Simulation summary

Task: estimate the DFT-r2SCAN result for Sc on Si's site at the C core of the 30° Shockley partial in SiC (space group F-43m) (Burgers vector 1/6⟨112⟩, line along ⟨110⟩, glide plane (111), core structure: glide set, with its core atoms paired along the line, one defect per 12.3 Å of line).
Answer: nearest-neighbour distance of Sc in the bulk, charge state -1 2.10 Å and net charge on the scandium atom from Löwdin population analysis, for the bulk defect with total charge -1 1.04 e